First-principles data

a-GaZnO (Ga:Zn = 1:2), Ga atom (bonded to 4 O; 3.44 Å from the defect) at an O vacancy holding one H (charge -1; as H on metal; the missing O was bonded to 2 Ga and 2 Zn; nearest metals Ga at 1.8 Å, Zn at 2.6 Å, Zn at 2.8 Å, Zn at 3.3 Å and Zn at 3.4 Å) | HSE06 on r2SCAN geometries (remark: such values missed their lab check; a learned potential made the glass; metals trap two of the electrons, and in HSE06 such forms are almost never as stable as charge +1; includes a lasting rearrangement of the glass) | quadrupole coupling C_Q of ⁷¹Ga: 29.7 MHz
α-Al2O3 (R-3c), C on Al's site, charge +1, C relaxed off the site, no free-carrier scattering, 1e20 defects/cm³ | PBEsol (partly with r2SCAN force constants) + T-matrix and Boltzmann transport (remark: the same calculation in r2SCAN missed its lab check on dopants that give free carriers) | mean phonon-defect scattering rate from the mass change alone (2 THz): 0.024 ns⁻¹ | mean phonon-defect scattering rate from the mass change alone (3 THz): 0.12 ns⁻¹ | mean phonon-defect scattering rate from the mass change alone (4 THz): 0.40 ns⁻¹ | mean phonon-defect scattering rate from the mass change alone (6 THz): 2.5 ns⁻¹ | mean phonon-defect scattering rate from the mass change alone (8 THz): 12 ns⁻¹ | mean phonon-defect scattering rate from the mass change alone (12 THz): 20 ns⁻¹
freestanding monolayer h-BN with Sn substituted at the N site | r2SCAN+rVV10 (remark: the conduction band edge is a weakly bound state; such values missed their lab check) | transition level below conduction band (+1/0): 4.46 eV | transition level below conduction band (0/-1): 2.06 eV
anatase TiO2 (I41/amd), interstitial Li, with the pure elements as reservoirs | r2SCAN with HSE06 band edges (remark: a lower state may be missing; not checked against measurements) | formation energy with Fermi level in mid gap: -3.43 eV | most stable charge with Fermi level in mid gap: 1 e
[Ti(C<sub>6</sub>H<sub>4</sub>O<sub>2</sub>)(OH)<sub>2</sub>(H<sub>2</sub>O)<sub>2</sub>] in aqueous solution, distorted octahedral, singlet, ligand bound by 2 phenolic O; ligand, in any protonation state: catecholate | ωB97M-V/SMD//B3LYP-D4 with no outer waters | HOMO energy: -7.813 eV | LUMO energy (may be a diffuse state): 0.484 eV | continuum solvation energy: -155.6 kJ/mol | dipole moment: 11.35 D
A-lanthanum sesquioxide, lanthanum–oxygen divacancy (V<sub>La</sub>–V<sub>O</sub>), in its lowest form at each charge | r2SCAN (remark: not checked against measurements) | transition level above valence band (-1/-2): 3.62 eV | pressure coefficient of the transition level's height above the valence band (-1/-2): -1 meV/GPa | pressure coefficient of the transition level's depth below the conduction band (-1/-2): 2 meV/GPa
InGaZnO4 (P2/m), F on O's site next to interstitial F, Ga and Zn ordered in rows, charge +1, spin 1/2, on the O site with 2 Ga and 2 Zn at a mean 1.99 Å, about C1 symmetry, nucleus: Ga with 5 O at 1.89 to 2.09 Å, 3.5 Å from the atom with the most spin | DD-PBE0 on HSE06 geometries (remark: the sign means little, as η is near 1) | quadrupole coupling eQVzz/h of ⁶⁹Ga: 7.54 MHz
alpha-diantimony tritelluride, Al on the Sb site, in the growth that favours it most, with chemical potentials relative to the elements of -1.04 eV for Al and -0.05 eV for Sb | r2SCAN+rVV10 with HSE06 band edges (remark: an unsure finite-size correction; not checked against measurements) | formation energy with Fermi level at valence band top (charge 0): 0.35 eV | formation energy with Fermi level in mid gap: 0.35 eV
bixbyite diindium trioxide, Sb on the In site, on the 8a site with 6 O neighbours at a mean 2.18 Å, in the growth that favours it most, with chemical potentials relative to the elements of -0.22 eV for Sb and -1.34 eV for In | r2SCAN with HSE06 band edges (remark: not checked against measurements) | formation energy with Fermi level at valence band top (charge +2): -5.05 eV | formation energy with Fermi level in mid gap: -2.45 eV
cubic carbon (C) (No. 227), Ag in an interstitial position, in the lowest form on its migration path | r2SCAN (remark: this method missed its lab check) | lowest principal value of the elastic dipole (positive if it expands the crystal) (charge +1, Fermi level at the valence band top): 44.6 eV | middle principal value of the elastic dipole (positive if it expands the crystal) (charge +1, Fermi level at the valence band top): 57.6 eV | highest principal value of the elastic dipole (positive if it expands the crystal) (charge +1, Fermi level at the valence band top): 103.6 eV
step in which adsorbed CH<sub>3</sub>NC and adsorbed O react to give adsorbed CH<sub>2</sub>NC and adsorbed OH on Mo(111) | RPBE//rev-vdW-DF2 | activation barrier from the separately adsorbed reactants: 1.34 eV
cleavage of the Si–O bond in SiH<sub>3</sub>-OH by aqueous HF, 3 further explicit waters, etchant at 1 mol/L, associative path | DLPNO-CCSD(T)/CBS//B3LYP-D4 plus ωB97M-V/SMD solvation (remark: this method missed its lab check) | Gibbs energy barrier at 25 °C (largest rise from the reactants or any minimum reached first): 65.8 kJ/mol | log10 of the Eyring rate per bond in s⁻¹ (25 °C, 1 mol/L of etchant): 1.3
amorphous multicomponent oxide with In, Ga and Zn cations in a mole ratio of 1:3:6, Ga atom (neighbours O at 1.82, 1.82 and 1.86 Å; nearest metal Ga at 2.63 Å; 2.13 Å from the defect) at an O vacancy (charge +1; the missing O was bonded to 2 Ga and 1 Zn; nearest metals Ga at 1.1 Å, Ga at 2.1 Å, Zn at 2.4 Å, Zn at 3.1 Å and Zn at 3.6 Å) | r2SCAN (remark: not checked against measurements; a learned potential made the glass; this method's Ga and In couplings were 30 to 70% too small in two measured radicals; the isotropic part lacks core polarization; this form is never the stable one in HSE06) | isotropic ⁶⁹Ga hyperfine coupling: 693 MHz | principal ⁶⁹Ga hyperfine value (smallest in size): 629 MHz | principal ⁶⁹Ga hyperfine value (middle in size): 634 MHz | principal ⁶⁹Ga hyperfine value (largest in size): 816 MHz
As-substituted 3C-SiC (F-43m, 1.56% of the Si sublattice, dopant concentration 7.6×10²⁰ cm⁻³), periodic array of neutral dopants, at the undoped r2SCAN lattice, no spin-orbit coupling | TASK on r2SCAN geometries (remark: not checked against measurements) | band velocity relative to the undoped band's (corrected for the array's band folding, at the Fermi surface): 0.99 | spectral weight kept by the unfolded band (at the Fermi surface): 99 % | share of the band on As (at the Fermi surface): 2.5 % | share of the band on the replaced atom before doping (at the Fermi surface): 1.1 %
gas-phase reaction BH2(NEt2) → BH2(NHEt) + C2H4 | transition-state theory on ωB97M(2)//PBE0-D3(BJ) (remark: not checked against measurements) | log10 of the high-pressure rate constant in s⁻¹ (200 °C): -26.6 | log10 of the high-pressure rate constant in s⁻¹ (300 °C): -19.4 | log10 of the high-pressure rate constant in s⁻¹ (400 °C): -14.3
aqueous cleavage of the Si-O bond of Si(C2H5)(OH)2-OSiH3 (a cluster model of a low-k film or a silane's monolayer) by HF, 3 further explicit waters, etchant at 1 mol/L, associative path | r2SCAN-D4/SMD//B3LYP-D4 (remark: this method missed its lab check) | Gibbs energy barrier at 25 °C (largest rise from the reactants or any minimum reached first): 61.7 kJ/mol | log10 of the Eyring rate per bond in s⁻¹ (25 °C, 1 mol/L of etchant): 2.0